mBEEF gives AuAl in P-6m2 an average volume per atom of 18.1 A^3/atom.